Computed values

Calculations on neutral germanium on the silicon site (Ge(Si)) (site 2 of 2) in Pt₈GeSi₃ [C2/m] (24-atom cell) with r²SCAN yield a DOS within ~0.4 eV of E_F of 0.248 states/eV per atom.